Calculated properties

When AlGa₄P₅ in #119 (P = 6 GPa) is calculated with DD-r2SCANH (remark: doubtful), the RI at 193 nm is 2.188.